First-principles data

| Crystal | Space group | Theory | VB1–VB2 splitting [eV] |
|---|---|---|---|
| Br₇KSr₃ | C2/m | r2SCAN+rVV10 | 0.26 |